First-principles data

Task: estimate the r²SCAN result for an excess sulfur atom in a-TiN (averaged over the simulated samples) (remark: not checked against measurements; an unconverged hop may be higher; one hop may have a higher saddle; a learned potential made the glass).
Answer: zero-point correction to the activation energy of permeation (from triplet S2 gas) 0.03 eV